First-principles data

- transition state of the gas-phase protolysis Ru(dmpd)2 + HI → Ru(dmpd)I + Hdmpd, singlet path, step 2 of 2; Hdmpd: 2,4-dimethyl-1,3-pentadiene, dmpd: 2,4-dimethylpentadienyl: ωB97X-D3(BJ) magnitude of the imaginary frequency 139 cm-1, total Hirshfeld charge on the first reactant's atoms 0.53 e
- gas-phase TS for protolytic formation of SnF4 from Sn(CH3)F3 and HF with release of CH4, reaction path with 2S+1 = 1: ωB97X-D3(BJ) magnitude of the imaginary frequency 1195 cm-1, total Hirshfeld charge on the first reactant's atoms 0.09 e
- TS3 for Sn-O bond rupture in the SnO2 model cluster Sn(OH)3-OSn(OH)3 by H2O2 in water, with the O-O bond of H2O2 unbroken, 3 further explicit waters, etchant at 1 mol/L, a path on which the metal first binds the new group; at this point: Sn-O breaks: B3LYP-D4/C-PCM magnitude of the imaginary frequency 107 cm-1
- TS(RuOF4 + HBr → Ru(OH)BrF4, gas-phase addition), on the S = 1 surface: ωB97X-D3(BJ) (remark: spin-contaminated) magnitude of the imaginary frequency 987 cm-1, total Hirshfeld charge on the first reactant's atoms -0.14 e, net spin population on the first reactant's atoms 2.00
- gas-phase TS for protolytic formation of MoCl3F2 from MoCl4F and HF with release of HCl, S = 1/2 pathway: ωB97X-D3(BJ) magnitude of the imaginary frequency 651 cm-1, total Hirshfeld charge on the first reactant's atoms 0.10 e, net spin population on the first reactant's atoms 0.97
- transition state of the gas-phase protolysis MoO2(acac)2 + N2H4 → MoO2(NH2NH)(acac) + Hacac, singlet path; Hacac: acetylacetone (enol), acac: acetylacetonate: ωB97X-D3(BJ) magnitude of the imaginary frequency 50 cm-1, total Hirshfeld charge on the first reactant's atoms -0.02 e
- gas-phase protonolysis TS for ReCl5 + (CH3)3CNH2 → Re((CH3)3CNH)Cl4 + HCl, on the S = 1 surface: ωB97X-V magnitude of the imaginary frequency 911 cm-1, total Hirshfeld charge on the first reactant's atoms -0.15 e, net spin population on the first reactant's atoms 1.98
- transition state of the gas-phase ligand metathesis of InCl3 with BBr3 yielding InBrCl2 and BBr2Cl, reaction step 1 of 2 on the singlet potential energy surface: ωB97X-D3(BJ) magnitude of the imaginary frequency 156 cm-1, total Hirshfeld charge on the first reactant's atoms -0.12 e
- transition state of the gas-phase oxidative addition Cu(acac) + H2O → CuH(acac)(OH), singlet path; acac: acetylacetonate: ωB97X-D3(BJ) magnitude of the imaginary frequency 542 cm-1, total Hirshfeld charge on the first reactant's atoms 0.22 e
- gas-phase TS for protolytic formation of In(CH3)I2 from In(CH3)2I and HI with release of CH4, reaction path with 2S+1 = 1: ωB97X-D3(BJ) magnitude of the imaginary frequency 978 cm-1, total Hirshfeld charge on the first reactant's atoms 0.00 e
- transition state of the gas-phase protolysis Ru(CH3)Cp(CO)2 + CH3OH → Ru(CH3O)(CH3)(CO)2 + CpH, reaction path with 2S+1 = 1: ωB97X-D3(BJ) magnitude of the imaginary frequency 689 cm-1, total Hirshfeld charge on the first reactant's atoms 0.13 e
- transition state of the gas-phase ligand metathesis of SiH(CH3)3 with SiCl(CH3)3 yielding SiHCl(CH3)2 and Si(CH3)4, reaction step 2 of 2 on the singlet potential energy surface: ωB97X-D3(BJ) magnitude of the imaginary frequency 173 cm-1, H-Cl distance (additional bond between the two reactants) 1.96 Å, H-Cl Mayer bond order (additional bond between the two reactants) 0.21, total Hirshfeld charge on the first reactant's atoms 0.20 e
- transition state of the gas-phase ligand exchange Ti(N(CH3)2)2Cl2 + Al(CH3)3 → Ti(N(CH3)2)(CH3)Cl2 + Al(N(CH3)2)(CH3)2, reaction path with 2S+1 = 1: ωB97X-D3(BJ) magnitude of the imaginary frequency 103 cm-1, Cl-Al distance (additional bond between the two reactants) 2.14 Å, Cl-Al Mayer bond order (additional bond between the two reactants) 1.04, total Hirshfeld charge on the first reactant's atoms -0.01 e
- gas-phase silylation transition structure for Hf(N(CH3)2)4 + SiH2Cl2 → Hf(N(CH3)2)3(SiHCl2) + HN(CH3)2, reaction step 2 of 2 on the singlet potential energy surface: ωB97X-D3(BJ) magnitude of the imaginary frequency 40 cm-1, Hf-Cl distance (additional bond between the two reactants) 2.63 Å, Hf-Cl Mayer bond order (additional bond between the two reactants) 0.45, total Hirshfeld charge on the first reactant's atoms 0.20 e
- TS3 (aqueous Y–O cleavage by HF2⁻, YF2(H2O)-OY(OH)2(H2O) cluster model of Y2O3), 3 further explicit waters, etchant at 1 mol/L, a path on which the metal first binds the new group; at this point: Y-O breaks: B3LYP-D4/C-PCM magnitude of the imaginary frequency 85 cm-1
- gas-phase TS for protolytic formation of SiI4 from SiFI3 and HI with release of HF, reaction path with 2S+1 = 1: ωB97X-D3(BJ) magnitude of the imaginary frequency 245 cm-1, total Hirshfeld charge on the first reactant's atoms -0.01 e
- the transition state of the gas-phase protolysis ScCp2Cl + CH3OH → Sc(CH3O)CpCl + CpH, singlet path: ωB97X-D3(BJ) magnitude of the imaginary frequency 1184 cm-1, total Hirshfeld charge on the first reactant's atoms 0.08 e
- gas-phase TS for protolytic formation of RhF4I2 from RhF5I and HI with release of HF, quartet PES: ωB97X-D3(BJ) magnitude of the imaginary frequency 716 cm-1, total Hirshfeld charge on the first reactant's atoms -0.27 e, net spin population on the first reactant's atoms 3.02
- gas-phase TS for protolytic formation of Ti(CH3CH2O)I3 from TiI4 and CH3CH2OH with release of HI, reaction path with 2S+1 = 1: ωB97X-D3(BJ) magnitude of the imaginary frequency 943 cm-1, total Hirshfeld charge on the first reactant's atoms -0.08 e
- gas-phase protonolysis TS for VCl4 + CH3CH(CH3)OH → V(CH3CH(CH3)O)Cl3 + HCl, S = 1/2 pathway: ωB97X-D3(BJ) magnitude of the imaginary frequency 928 cm-1, total Hirshfeld charge on the first reactant's atoms -0.16 e, net spin population on the first reactant's atoms 0.99
- gas-phase TS for protolytic formation of SiF2(OCH3)2 from SiF(OCH3)3 and HF with release of CH3OH, reaction path with 2S+1 = 1: ωB97X-D3(BJ) magnitude of the imaginary frequency 526 cm-1, total Hirshfeld charge on the first reactant's atoms 0.08 e
- transition state of the gas-phase protolysis Pt(CH3)2(cod) + (CH3)2NNH2 → Pt(CH3N(CH3)NH)(CH3)(cod) + CH4, singlet path; cod: 1,5-cyclooctadiene: ωB97X-D3(BJ) magnitude of the imaginary frequency 1574 cm-1, Pt-H distance (additional bond between the two reactants) 2.04 Å, Pt-H Mayer bond order (additional bond between the two reactants) 0.12, total Hirshfeld charge on the first reactant's atoms 0.07 e
- the transition state of the gas-phase protolysis MoH2Cp2 + (CH3)2NNH2 → MoH(CH3N(CH3)NH)Cp2 + H2, singlet path: ωB97X-D3(BJ) magnitude of the imaginary frequency 593 cm-1, Mo-H distance (additional bond between the two reactants) 2.39 Å, Mo-H Mayer bond order (additional bond between the two reactants) 0.16, total Hirshfeld charge on the first reactant's atoms -0.08 e
- gas-phase TS for protolytic formation of Sn(OH)4 from Sn(CH3)(OH)3 and H2O with release of CH4, reaction path with 2S+1 = 1: ωB97X-D3(BJ) magnitude of the imaginary frequency 1448 cm-1, total Hirshfeld charge on the first reactant's atoms 0.04 e